DFT results

- carbon interstitial (C_i) in the vicinity of the SiO2–4H-SiC(1-100) interface, 5.7 Å from interface 1 in the amorphous SiO2 layer, with 1 O and 1 Si nearest neighbors at charge +2 versus 1 O and 2 Si at charge -2: HSE06 (remark: one site in one model; a metastable level; includes a wider rearrangement of the stack; this method missed its lab check) thermodynamic transition level ε(+2/+1) relative to the 4H-SiC valence band maximum 0.45 eV, +2/+1 ionization level below the CBM of 4H-SiC 2.69 eV, defect level (+2/+1) above EV of a-SiO2 2.75 eV, (+2/+1) charge transition level below the CBM of amorphous SiO2 4.73 eV, thermodynamic transition level ε(+1/0) relative to the 4H-SiC valence band maximum 0.39 eV, +1/0 ionization level below the CBM of 4H-SiC 2.75 eV